Computed values

Q: What does r2SCAN on HSE06 geometries give for Fe on In's site in zinc-blende InP in F-43m (charge -1, spin 2, about D2d symmetry, nucleus: P with 1 Fe at 2.43 Å and 3 In at 2.54 to 2.55 Å, 2.43 Å from the atom with the most spin, mean of 4 alike) (remark: the isotropic part lacks core polarization)?
A: The ³¹P isotropic hyperfine interaction a_iso is 31.3 MHz and the dipolar ³¹P hyperfine coupling T (A∥ = A_iso + 2T) is 2.24 MHz.

Q: What does PBEsol on HSE06 geometries give for Pt on Ga's site in zinc-blende GaP in F-43m (charge -2, spin 1/2, about Cs symmetry, nucleus: P with 3 Ga at 2.31 to 2.33 Å and 1 Pt at 2.32 Å, 2.32 Å from the atom with the most spin, mean of 2 alike) (remark: the isotropic part lacks core polarization; in a test radical the isotropic part was over 25% off the all-electron value)?
A: The ³¹P isotropic hyperfine interaction a_iso is 30.5 MHz and the dipolar ³¹P hyperfine coupling T (A∥ = A_iso + 2T) is 14.8 MHz.